formula  symmetry  theory  result
Ca2Rh4InGe3  P-4m2  r2SCAN  per-atom electron population of the occupied Rh(4d) states 8.5; rhodium 4d band centre (filled states only, Fermi level at zero) -2.67 eV; per-atom electron population of the occupied In(5s) states 1.2; indium 5s band centre (filled states only, Fermi level at zero) -6.19 eV; per-atom electron population of the occupied In(5p) states 2.1; indium 5p band centre (filled states only, Fermi level at zero) -3.65 eV
Bi6SeO12  R-3  r2SCAN  per-atom electron population of the occupied O(2p) states 5.0; occupied O 2p band center relative to the valence band maximum -2.47 eV
B3AsO6  C2/c  r2SCAN  per-atom electron population of the occupied B(2p) states 1.1; occupied B 2p band center relative to the valence band maximum -5.83 eV; per-atom electron population of the occupied As(4s) states 1.6; occupied As 4s band center relative to the valence band maximum -7.05 eV; per-atom electron population of the occupied As(4p) states 1.6; occupied As 4p band center relative to the valence band maximum -4.29 eV
Ti4Ga5Sn  P4/m  r2SCAN  per-atom electron population of the occupied Ti(3d) states 3.0; titanium 3d band centre (filled states only, Fermi level at zero) -1.59 eV; per-atom electron population of the occupied Ga(4s) states 1.1; gallium 4s band centre (filled states only, Fermi level at zero) -6.71 eV; per-atom electron population of the occupied Ga(4p) states 2.2; gallium 4p band centre (filled states only, Fermi level at zero) -3.67 eV